{"compound": "α-In2Se3-structured GaInS2Se monolayer ordered S-Ga-Se-In-S from its bottom face", "system": "reversed form, fourfold metal above, in the cell of the polar form with fourfold metal below", "method": "r2SCAN", "remark": "not checked against measurements", "total energy referenced to the polar state [meV per 5-atom cell]": 428.10, "electrostatic potential difference (top vacuum minus bottom vacuum) [V]": 1.262}
{"compound": "In2SSe2 quintuple layer of α-In2Se3 type (Se-In-Se-In-S from the top)", "system": "reversed form, fourfold metal above, in the cell of the polar form with fourfold metal below", "method": "HSE06 on r2SCAN+rVV10 geometries", "remark": "not checked against measurements; rough at this method's coarser settings", "total energy referenced to the polar state [meV per 5-atom cell]": 9.10}
{"compound": "Al2SSe2 quintuple layer of α-In2Se3 type (Se-Al-Se-Al-S from the top)", "system": "ref. polar phase with the 4-coordinated metal on the bottom, reversed-polarization state, fully relaxed lattice", "method": "PBEsol", "remark": "not checked against measurements", "total energy referenced to the polar state [meV per 5-atom cell]": 54.51}
{"compound": "1L Al2S2Se (α-In2Se3 prototype, bottom→top S-Al-S-Al-Se)", "system": "reversed form, fourfold metal above, in the cell of the polar form with fourfold metal below", "method": "r2SCAN+rVV10", "remark": "not checked against measurements", "total energy referenced to the polar state [meV per 5-atom cell]": 58.60, "electrostatic potential difference (top vacuum minus bottom vacuum) [V]": 2.267}
{"compound": "single-layer Ga2Se3 with an α-In2Se3-type structure", "system": "in a form with both metals fourfold, on the polar form's lattice", "method": "PBEsol", "remark": "not checked against measurements", "total energy referenced to the polar state [meV per 5-atom cell]": 80.33}